First-principles data

| Formula | Space group | Case | Functional | Remark | Defect formation energy [eV] |
|---|---|---|---|---|---|
| Zr4VC2N3 | Imm2 | neutral N vacancy (site 1 of 3), 30-atom cell, from the pure elements | PBEsol | - | 2.42 |
| As3 Ir4 La2 Sb1 | #115 | neutral antisite antimony on the arsenic sublattice (5-fold site), relative to the pure elements, supercell of 30 atoms | PET-OMat-S (machine-learned potential) | - | 0.33 |
| Ir6 Mo1 V1 | #187 | neutral antisite molybdenum on the iridium sublattice (site 2 of 2), relative to the pure elements, supercell of 24 atoms | LDA | doubtful: it includes the strain energy of another functional's geometry | 0.36 |
| Ca2 Pt3 Zn1 | #166 | neutral interstitial nitrogen, relative to the pure elements, supercell of 24 atoms | vdW-DF3-opt2 | doubtful: it includes the strain energy of another functional's geometry | 1.62 |
| CdZn2SeTe2 | C222 | neutral Se-on-Te antisite, 24-atom cell, from the pure elements | PBEsol | - | -0.42 |
| Ag1 Pd14 Sc1 | #123 | neutral palladium vacancy (site 1 of 5), relative to the pure elements, supercell of 32 atoms | BEEF-vdW | doubtful: it includes the strain energy of another functional's geometry | 1.17 |
| Al2 In5 N2 P5 | #44 | neutral antisite phosphorus on the nitrogen sublattice (next to 2 Al and 2 In), relative to the pure elements, supercell of 28 atoms | r2SCAN+D4 | doubtful: it includes the strain energy of another functional's geometry | -0.72 |
| Co1 Ni6 Pt1 | #187 | neutral interstitial hydrogen, relative to the pure elements, supercell of 24 atoms | rMS-RPBEl | doubtful: it includes the strain energy of another functional's geometry | 0.29 |
| Nb1 S10 W4 | #8 | neutral sulfur vacancy (site 3 of 10), relative to the pure elements, supercell of 30 atoms | rVV10 | - | 3.17 |
| Bi1 Cl6 Mg1 Rb1 | #149 | neutral interstitial lithium, relative to the pure elements, supercell of 27 atoms | LDA | doubtful: it includes the strain energy of another functional's geometry | -1.07 |
| Al8 Hf3 W1 | #8 | neutral hafnium vacancy (next to 12 Al and 4 Hf), relative to the pure elements, supercell of 36 atoms | SOGGA | doubtful: it includes the strain energy of another functional's geometry | 3.43 |
| Ca2 Ge1 Se4 Sn1 | #10 | neutral tin vacancy, relative to the pure elements, supercell of 32 atoms | BEEF-vdW | doubtful: it includes the strain energy of another functional's geometry | 1.44 |
| Au3 Ba2 Ge1 Zn4 | #115 | neutral interstitial gold, relative to the pure elements, supercell of 30 atoms | PBEsol | - | 0.93 |
| Ge1 Ni14 V1 | #123 | neutral nickel vacancy (site 2 of 5), relative to the pure elements, supercell of 32 atoms | r2SCAN | doubtful | 1.21 |
| As1 Pd1 Y1 | #157 | neutral palladium vacancy, relative to the pure elements, supercell of 27 atoms | HSE06 | doubtful: it includes the strain energy of another functional's geometry | 1.51 |
| Ge1 Te2 Y3 | #71 | neutral yttrium vacancy (site 1 of 2), relative to the pure elements, supercell of 30 atoms | HSE06 | doubtful: it includes the strain energy of another functional's geometry | 2.46 |